| Compound | Space group | Method | Remark | Density of states within about 0.4 eV of the Fermi energy [states/eV per atom] |
|---|---|---|---|---|
| HfSeTe | C2/m, monoclinic | r2SCAN+D3(BJ) | doubtful: the average over energy may be far from the value at the Fermi level itself, and can even change the other way | 0.104 |